Computed values

Calculations on the reactant complex of the gas-phase protolysis MoOCl4 + CH3SH → MoO(CH3S)Cl3 + HCl (singlet) with PW6B95-D3(BJ)//ωB97X-D3(BJ) (remark: not checked against measurements) yield a relative enthalpy at 298 K (vs. separated reactants) of -53.1 kJ mol⁻¹.
Calculations on an intermediate of the gas-phase protolysis Ru(Me-amd)2(CO)2 + HCl → Ru(Me-amd)Cl(CO)2 + HMe-amd (singlet, whose only reacting bonds are the old Ru-N and the new H-N; HMe-amd: N,N'-dimethylacetamidine, Me-amd: N,N'-dimethylacetamidinate) with PBE0-D3(BJ)//ωB97X-D3(BJ) (remark: not checked against measurements) yield a relative enthalpy at 298 K (vs. separated reactants) of -45.5 kJ mol⁻¹.
Calculations on the reactant complex of the gas-phase protolysis BBr2OCH3 + CH3OH → BBr(OCH3)2 + HBr (singlet) with r2SCAN-D4//ωB97X-D3(BJ) (remark: not checked against measurements) yield a relative enthalpy at 298 K (vs. separated reactants) of -31.2 kJ mol⁻¹.
With PW6B95-D3(BJ)//ωB97X-D3(BJ), we obtain for the initial complex formed between RuCl4 and HCOOH in the gas phase before protolytic cleavage to Ru(HCOO)Cl3 and HCl (calculated as a singlet) (remark: not checked against measurements; a ground state's spin is unsure) a relative enthalpy at 298 K (vs. separated reactants) of -49.0 kJ mol⁻¹.
With r2SCAN-D4//ωB97X-D3(BJ), we obtain for the product complex of the gas-phase abstraction Cu(P(CH3)3)(acac) + O → Cu(P(CH2)(CH3)2)(acac) + OH (triplet; acac: acetylacetonate) (remark: not checked against measurements) a relative enthalpy at 298 K (vs. separated reactants) of -236.8 kJ mol⁻¹.
Calculations on the product complex of the gas-phase ligand exchange IrCl(CO)3 + Al(C2H5)3 → Ir(C2H5)(CO)3 + Al(C2H5)2Cl (singlet) with PW6B95-D3(BJ)//ωB97X-D3(BJ) (remark: not checked against measurements) yield a relative enthalpy at 298 K (vs. separated reactants) of -141.3 kJ mol⁻¹.
Calculations on the product complex of the gas-phase ligand exchange MoO2(acac)2 + SiH2I2 → MoO2(acac)I + SiH2IOC(CH3)(CHC(CH3)(O)) (singlet; acac: acetylacetonate) with r2SCAN-D4//ωB97X-D3(BJ) (remark: not checked against measurements) yield a relative enthalpy at 298 K (vs. separated reactants) of -36.0 kJ mol⁻¹.
Calculations on the reactant complex of the gas-phase protolysis Al(CH3)(OH)2 + H2O → Al(OH)3 + CH4 (singlet) with PBE0-D3(BJ)//ωB97X-D3(BJ) (remark: not checked against measurements) yield a relative enthalpy at 298 K (vs. separated reactants) of -78.2 kJ mol⁻¹.